First-principles data

phenacite-type Ge₃N₄, starting from the P63/m structure by optB86b-vdW → calculated smallest direct gap 2.180 eV
La₃AgSiS₇ (P6₃, #173), under biaxial strain of -1.5% in the (0001) plane, other dimensions fixed by DFT (PBE) → mean distance to the nearest neighbour 2.428 Å, shortest distance from La to its first shell of neighbours 2.897 Å, longest distance from La to its first shell of neighbours 3.704 Å
PtNiAl₃ (P3m1, #156), at 16 GPa by WC → calculated band gap 0.00 eV
wurtzite AlP by AM05 → volume 20.7 Å³ per atom
LiNiAl₂ (Fm-3m, #225) by DFT-LDA → volume 12.0 Å³ per atom
Nb2Mo3Co2Si (Ibam) by DFT (PBE) → volume 14.7 Å³ per atom
In₃GaAl₄O₁₂ (R3, #146), at 20 GPa by DFT (PBE) → electron effective mass 0.36 electron masses
MoTiCN (Pm) by MACE-MPA-0 (machine-learned potential) → volume 9.9 Å³ per atom